Calculated properties

formula & symmetry & method & remark & result & observed \\
\hline
AgSnAsS₄ & Imma & r2SCAN & has imaginary modes & electronic permittivity 9.84; refractive index 3.14; birefringence 0.214; reflectance below the gap 0.267; electronic polarisability 27.7 Å³ per formula unit; highest polar longitudinal frequency 333 cm-1 & - \\
BaCuZn₂F₈ & P1̄ & r²SCAN and HSE06 & - & electronic permittivity 2.21; ionic permittivity 4.76; refractive index 1.49; birefringence 0.065; reflectance below the gap 0.038; electronic polarisability 11.9 Å³ per formula unit & - \\
manganotantalite (manganese tantalate) & - & r²SCAN+U and HSE06 & - & electronic permittivity 4.39; ionic permittivity 14.3; refractive index 2.09; birefringence 0.071; reflectance below the gap 0.125; electronic polarisability 13.5 Å³ per formula unit & size of the birefringence = 0.15 (manganotantalite, single crystal, at 589 nm) \\
Mg(VO)₂(PO₄)₂ & C2/m & r²SCAN+U and HSE06 & - & electronic permittivity 3.07; ionic permittivity 4.16; refractive index 1.75; birefringence 0.090; reflectance below the gap 0.075; electronic polarisability 17.1 Å³ per formula unit & - \\
BaSrSnSe₄ & Ama2 & HSE06 & - & electronic permittivity 5.28; refractive index 2.30; birefringence 0.073; reflectance below the gap 0.155; electronic polarisability 31.7 Å³ per formula unit & - \\
AgZrO(AsO₄) & C2/c & r2SCAN & has imaginary modes & electronic permittivity 3.87; ionic permittivity 15.8; refractive index 1.97; birefringence 0.130; reflectance below the gap 0.106; electronic polarisability 13.1 Å³ per formula unit & - \\
Y₂SeS₂ & Immm & HSE06 & - & electronic permittivity 5.42; refractive index 2.33; birefringence 0.125; reflectance below the gap 0.159; electronic polarisability 19.4 Å³ per formula unit & - \\
Rb₂O₂H₂SeCl₄ & Cmc2₁ & HSE06 & - & electronic permittivity 2.95; refractive index 1.72; birefringence 0.221; reflectance below the gap 0.070; electronic polarisability 22.6 Å³ per formula unit & - \\
δ-GeS2 & I41/acd & r²SCAN and r²SCAN+rVV10 & - & electronic permittivity 5.05; ionic permittivity 1.50; refractive index 2.25; birefringence 0.026; reflectance below the gap 0.148; electronic polarisability 9.85 Å³ per formula unit & GeS2 (amorphous): refractive index = 2.2 (at 589 nm) \\
Sc2W3O12 & Pbcn & r2SCAN & - & electronic permittivity 3.01; ionic permittivity 4.54; refractive index 1.73; birefringence 0.027; reflectance below the gap 0.072; electronic polarisability 29.9 Å³ per formula unit & - \\
BaSn(SO₄)₂ & P3̄ & r2SCAN & has imaginary modes & electronic permittivity 2.98; refractive index 1.73; birefringence 0.029; reflectance below the gap 0.071; electronic polarisability 18.1 Å³ per formula unit; highest polar longitudinal frequency 1170 cm-1 & - \\
Ba₂ScAlTe₅ & Cmc2₁ & r²SCAN and r²SCAN+rVV10 & - & electronic permittivity 7.19; ionic permittivity 6.97; refractive index 2.68; birefringence 0.140; reflectance below the gap 0.209; electronic polarisability 49.7 Å³ per formula unit & - \\
Sr₄AlRuO₈ & Cmmm & HSE06 & - & electronic permittivity 4.40; refractive index 2.10; birefringence 0.097; reflectance below the gap 0.126; electronic polarisability 23.4 Å³ per formula unit & - \\
Cs₂KAl₃F₁₂ & R3̄m & HSE06 & - & electronic permittivity 2.00; refractive index 1.42; birefringence 0.001; reflectance below the gap 0.030; electronic polarisability 16.2 Å³ per formula unit & - \\
SrCa₃S₄ & Cmmm & HSE06 & - & electronic permittivity 4.39; refractive index 2.09; birefringence 0.001; reflectance below the gap 0.125; electronic polarisability 24.5 Å³ per formula unit & - \\
Ba₂AlRuO₆ & Fm3̄m & r²SCAN and HSE06 & - & electronic permittivity 5.45; ionic permittivity 22.8; refractive index 2.33; birefringence 0.000; reflectance below the gap 0.160; electronic polarisability 17.5 Å³ per formula unit & - \\
Sr₂ZnTeS₅ & Cmc2₁ & r2SCAN & has imaginary modes & electronic permittivity 7.97; refractive index 2.82; birefringence 0.565; reflectance below the gap 0.228; electronic polarisability 36.0 Å³ per formula unit; highest polar longitudinal frequency 341 cm-1 & - \\
Ca₂CrZrO₆ & P2₁/c & r²SCAN+U and HSE06 & - & electronic permittivity 4.95; ionic permittivity 32.2; refractive index 2.22; birefringence 0.071; reflectance below the gap 0.144; electronic polarisability 15.9 Å³ per formula unit & - \\
Zn₅In₂S₈ & I4̄m2 & r2SCAN & - & electronic permittivity 5.56; ionic permittivity 3.79; refractive index 2.36; birefringence 0.005; reflectance below the gap 0.164; electronic polarisability 46.7 Å³ per formula unit & - \\
Ga₂Se₂S & Cc & HSE06 & - & electronic permittivity 5.97; refractive index 2.44; birefringence 0.068; reflectance below the gap 0.176; electronic polarisability 18.1 Å³ per formula unit & - \\
BaV₂O₅ & Pmmn & r²SCAN+U and HSE06 & - & electronic permittivity 3.77; ionic permittivity 5.76; refractive index 1.94; birefringence 0.051; reflectance below the gap 0.102; electronic polarisability 13.3 Å³ per formula unit & - \\
Sr₂Ca₂SbAsO & I4mm & r²SCAN and r²SCAN+rVV10 & - & electronic permittivity 7.08; ionic permittivity 10.2; refractive index 2.66; birefringence 0.106; reflectance below the gap 0.206; electronic polarisability 29.0 Å³ per formula unit & - \\
BaYCuSeS₂ & Cmcm & HSE06 & - & electronic permittivity 5.71; refractive index 2.39; birefringence 0.151; reflectance below the gap 0.168; electronic polarisability 21.5 Å³ per formula unit & - \\
FeAlF6 & R-3 & r²SCAN+U and HSE06 & - & electronic permittivity 2.20; ionic permittivity 4.14; refractive index 1.48; birefringence 0.009; reflectance below the gap 0.038; electronic polarisability 6.36 Å³ per formula unit & - \\